First-principles data

* O on N's site with added H near the interface of Si3N4 on the polar faces of GaN, 1.4 Å deep in GaN, interface 1, Ga-face (0001) GaN/Si<sub>3</sub>N<sub>4</sub>: HSE06 (remark: one site in one model; its depth differs with its charge; this method missed its lab check) +2/0 CTL relative to the GaN VBM 2.69 eV